Calculated properties

According to r2SCAN meta-GGA, orthorhombic KPdPuS3 [Cmcm, No. 63] has a nearest-neighbour Pd–S distance of 2.39 Å, a nearest-neighbour Pu–S distance of 2.69 Å and a nearest-neighbour K–S distance of 3.26 Å.